Simulation summary

r²SCAN+rVV10 predicts that the etch step *Ru + *F → RuF(g) (the Ru is an adatom, and takes F from the terrace) on Ru(0001) whose terrace holds 1.0 F atoms per nm² (surface area of 1.01 nm² per cell) (remark: the saddle may be that of another motion) has a r(Ru-F) at the TS, bond formed of 3.54 angstrom, a length of the shortest of 3 scissile Ru-F bonds in the transition-state geometry of 1.97 angstrom, a Ru–F separation at the saddle point (longest of 3 bonds broken in the reaction) of 3.07 angstrom and an ω_imag at the TS, lower bound on its absolute value of 68 1/cm.